{"compound": "cubic GaSb (gallium antimonide)", "space_group": "#216", "system": "in compression along [111], other stresses relaxed", "method": "r2SCAN", "distance between the Ga-Sb neighbours that the load stretches most (at 10% compressive strain) [Å]": 2.645, "distance between the Ga-Sb neighbours that the load stretches most (at 12% compressive strain) [Å]": 2.647, "distance between the Ga-Sb neighbours that the load stretches most (at 14% compressive strain) [Å]": 2.650}